1. amorphous HfO2 with 6.7 OH per nm², Mo atom (bonded to 4 N, and to 2 O of the surface) of intact adsorbed Mo(NMe2)4, coverage 0.84 per nm²: r2SCAN ΔSCF on r2SCAN+rVV10 geometries (remark: not checked against measurements; one small patch, and a learned potential made the glass; a lower magnetic state wasn't used; at best metastable, as a reacted form is lower; less sure for a transition metal in a compound) core-level Mo 3d5/2 binding-energy shift (relative to Mo bonded to 4 N in gaseous Mo(NMe2)4) -0.01 eV, initial-state part of the Mo 3d5/2 shift (relative to Mo bonded to 4 N in gaseous Mo(NMe2)4) 1.03 eV, final-state (screening) part of the Mo 3d5/2 shift (relative to Mo bonded to 4 N in gaseous Mo(NMe2)4) -1.04 eV
2. bare Ru(0001), Mo atom (bonded to 8 C, and to 4 Ru of the surface) of intact adsorbed Mo(C6H6)2, coverage 0.99 per nm²: RPBE ΔSCF on r2SCAN+rVV10 geometries (remark: not checked against measurements; partly dissociated, with a bond stretched by over 18%; at best metastable, as a reacted form is lower; less sure for a transition metal in a compound) core-level Mo 3d5/2 binding-energy shift (relative to Mo bonded to 12 C in gaseous Mo(C6H6)2, after adding the adsorbate-free surface's work function) 0.35 eV
3. Si(100)-(2×1), with one H on each dimer atom, Mo atom (bonded to O and 4 Cl) of intact adsorbed MoOCl4, coverage 0.85 per nm²: PBEsol ΔSCF on r2SCAN+rVV10 geometries (remark: not checked against measurements; partly dissociated, with a bond stretched by over 18%; at best metastable, as a reacted form is lower; a bond of the surface opens; less sure, as electrons probably drifted into a level that the hole pulls down; about the mean of a spin-split line; less sure for a transition metal in a compound) core-level Mo 3d5/2 binding-energy shift (relative to Mo bonded to O and 4 Cl in gaseous MoOCl4) -4.83 eV
4. Pt(111) (clean surface), Mo atom (in C5MoO5; bonded to 4 C and O, and to 2 Pt of the surface) of reacted Mo(CO)6 (split into C5MoO5 (on Pt) and CO (on Pt)), adsorbate coverage of 0.94 per nm²: RPBE ΔSCF on r2SCAN+rVV10 geometries (remark: not checked against measurements; other products may be lower; less sure for a transition metal in a compound) core-level Mo 3d5/2 binding-energy shift (relative to Mo bonded to 6 C in gaseous hexacarbonylmolybdenum, after adding the adsorbate-free surface's work function) -1.46 eV
5. Co(0001) (clean surface), Mo atom (bonded to O and 4 Cl, and to 2 Co of the surface) of intact adsorbed MoOCl4, adsorbate coverage of 1.19 per nm²: r2SCAN ΔSCF on r2SCAN+rVV10 geometries (remark: not checked against measurements; at best metastable, as a reacted form is lower; about the mean of a spin-split line; may include a change of magnetic state; less sure for a transition metal in a compound) core-level Mo 3d5/2 binding-energy shift (relative to Mo bonded to O and 4 Cl in gaseous MoOCl4, after adding the adsorbate-free surface's work function) -6.55 eV, final-state (screening) part of the Mo 3d5/2 shift (relative to Mo bonded to O and 4 Cl in gaseous MoOCl4, after adding the adsorbate-free surface's work function) -3.72 eV
6. amorphous Al$_{2}$O$_{3}$ with 7.2 OH groups/nm², Mo atom (bonded to 5 Cl, and to O of the surface) of intact adsorbed MoCl5, adsorbate coverage of 0.90 per nm²: r2SCAN ΔSCF on r2SCAN+rVV10 geometries (remark: not checked against measurements; one small patch, and a learned potential made the glass; the surface is metastable, as it has a lower form; less sure, as electrons probably drifted into a level that the hole pulls down; about the mean of a spin-split line; less sure for a transition metal in a compound) core-level Mo 3d5/2 binding-energy shift (relative to Mo bonded to 6 C in gaseous hexacarbonylmolybdenum) 2.34 eV, final-state (screening) part of the Mo 3d5/2 shift (relative to Mo bonded to 6 C in gaseous hexacarbonylmolybdenum) -1.18 eV